Computed values

vdW-DF run on TiTaGe2Si2(110) (F222), thickness t = 4.2 Å finished: workfunction = 4.35 eV
rev-vdW-DF2 run on FeCl2 (R-3m), sheet, 1 layer finished: workfunction = 5.68 eV